Simulation summary

We ran HSE06 on cubic Au1 Mg1 Ru1 Ta1 (F-43m) and found that its near-Fermi-level density of states (DOS, window half-width ≈ 0.2 eV) is 0.515 states/eV per atom and its average electron speed at the Fermi level is 5.263 10⁵ m/s.
When orthorhombic At1 Br2 I1 (Cmc2₁) is calculated with rVV10, the directionally averaged hole effective mass (harmonic mean) is 1.324 m_0.
We ran r²SCAN on PbSi4 (Imm2) and found that its bulk modulus K is 74 GPa.
When rhombohedral La1 Pt5 (R3m) is calculated with r²SCAN, the formation enthalpy is -0.65 eV per atom.
When La4Sc4Ge4CN (Cmmm) is calculated with PBEsol, the volume per atom is 21.9 Å³ per atom.
We ran PET-OMat-S (machine-learned potential) on hexagonal Cd3 Ga2 Sr1 (P6/mmm) (same cell size and shape as SrAg₃Ga₂) and found that its VRH shear modulus G is 23.50 GPa, its VRH Young's modulus is 63.96 GPa, its elastic stiffness coefficient c11 is 102.3 GPa, its elastic stiffness coefficient c12 is 51.19 GPa, its elastic stiffness coefficient c13 is 68.91 GPa and its elastic stiffness coefficient c33 is 115.4 GPa.
We ran EAM (force field) on TiFe2Al (P4/mmm) (-0.75% biaxial strain in the (100) plane) and found that its volume per atom is 13.8 Å³ per atom.
When trigonal cobalt(II) antimonate (CoSb₂O₆) (P-31m) is calculated with PET-OMat-S (machine-learned potential), the frequency of the lowest Γ-point optical mode (negative values denote imaginary frequencies) is 117.9 cm-1.
We ran HISS on trigonal C1 Sc6 (P-31m) and found that its near-Fermi-level density of states (DOS, window half-width ≈ 0.2 eV) is 0.981 states/eV per atom, its VRH shear modulus G is 21.49 GPa, its VRH Young's modulus is 57.48 GPa, its elastic stiffness coefficient c11 is 118.7 GPa, its elastic stiffness coefficient c12 is 48.90 GPa and its elastic stiffness coefficient c13 is 10.76 GPa.
We ran PBEsol on PtPdGeSi (Pm) and found that its near-Fermi-level density of states (DOS, window half-width ≈ 0.2 eV) is 0.254 states/eV per atom.
When zinc-blende beryllium selenide (-1% isotropic strain within the (111) plane) is calculated with GFN1-xTB (tight binding), the volume per atom is 16.7 Å³ per atom.
We ran r²SCAN+D4 on orthorhombic C₂HCl₅ (Pnma) (+2.4% uniaxial deformation along [001]) and found that its calculated smallest direct gap is 4.889 eV.